Calculated properties

compound & space group & system & theory & result & observed \\
\hline
ScIn$_{3}$N$_{4}$ & Pm$\bar{3}$m & - & PBEsol & lattice parameter a 4.613 Å; mass density 7.534 g cm⁻³; mean nearest-neighbour distance 2.307 Å; shortest bond length from N to its first coordination sphere 2.307 Å; maximum distance from N to its first-shell neighbors 2.307 Å & - \\
Bi$_{5}$SbSe$_{2}$Te$_{7}$ & P3m1 & -0.5% (0001) biaxial strain & r²SCAN+D3(BJ) & lattice parameter a 4.296 Å; c-axis length 30.99 Å; mass density 7.436 g cm⁻³; mean nearest-neighbour distance 3.039 Å; shortest bond length from Se to its first coordination sphere 2.887 Å; maximum distance from Se to its first-shell neighbors 3.102 Å & - \\
BiSb3Se3Te3 & R3m & at 1.5 GPa & r²SCAN+D3(BJ) & lattice parameter a 4.146 Å; c-axis length 58.63 Å; mass density 6.815 g cm⁻³; mean nearest-neighbour distance 2.941 Å; shortest bond length from Se to its first coordination sphere 2.808 Å; maximum distance from Se to its first-shell neighbors 3.059 Å & - \\
magnesium germanium nitride & R3m & pressure: 15 GPa & PBEsol & lattice parameter a 3.110 Å; c-axis length 15.79 Å; mass density 4.705 g cm⁻³; mean nearest-neighbour distance 1.844 Å; ΔV/V$_{0}$ -8.352 % & MgGeN2 (Pna21) at ambient pressure: density 4.41 g/cm³ (X-ray density, X-ray powder diffraction) \\
CaCo6Ge3Si3 & P-6m2 & at 3 GPa & PBE & lattice parameter a 5.008 Å; c-axis length 7.625 Å; mass density 6.975 g cm⁻³; mean nearest-neighbour distance 2.399 Å; mean distance between the calcium site and the 2 closest atoms 2.618 Å & - \\
SnPb$_{2}$Si$_{3}$Ge$_{6}$ & P31m & -0.8% (0001) biaxial strain & r2SCAN & lattice parameter a 7.133 Å; c-axis length 6.922 Å; mass density 5.733 g cm⁻³; mean nearest-neighbour distance 2.508 Å; shortest bond length from Pb to its first coordination sphere 2.636 Å; maximum distance from Pb to its first-shell neighbors 2.674 Å & - \\
Ni$_{3}$Zn$_{3}$Ge$_{2}$ & Pmm2 & - & r2SCAN & lattice parameter a 4.266 Å; unit-cell edge length b 5.330 Å; c-axis length 4.465 Å; mass density 8.464 g cm⁻³; mean nearest-neighbour distance 2.493 Å; shortest bond length from Ni to its first coordination sphere 2.451 Å & - \\
Pt2AgCu5 & Cmmm & - & PBEsol & lattice parameter a 7.231 Å; unit-cell edge length b 7.587 Å; c-axis length 3.788 Å; mass density 13.04 g cm⁻³; mean nearest-neighbour distance 2.588 Å; shortest bond length from Ag to its first coordination sphere 2.617 Å & - \\
NdNi2Si & P6_3/mmc & - & PBE & lattice parameter a 5.307 Å; c-axis length 15.34 Å & - \\
TaNb$_{4}$N$_{5}$ & R$\bar{3}$m & - & PBEsol & lattice parameter a 3.098 Å; c-axis length 37.90 Å; mass density 9.848 g cm⁻³; mean nearest-neighbour distance 2.182 Å; shortest bond length from Ta to its first coordination sphere 2.169 Å; maximum distance from Ta to its first-shell neighbors 2.169 Å & - \\
Ti2GaAl & P4/mmm & - & PBE & lattice parameter a 2.822 Å; c-axis length 8.021 Å; mass density 5.002 g cm⁻³; mean nearest-neighbour distance 2.810 Å; shortest bond length from Ti to its first coordination sphere 2.806 Å; maximum distance from Ti to its first-shell neighbors 2.852 Å & - \\
Li2PbSiSe4 & Pmm2 & at 2 GPa & PBEsol & lattice parameter a 3.714 Å; unit-cell edge length b 5.440 Å; c-axis length 7.928 Å; mass density 5.858 g cm⁻³; mean nearest-neighbour distance 2.595 Å; mean distance between the silicon site and the 6 closest atoms 2.610 Å & - \\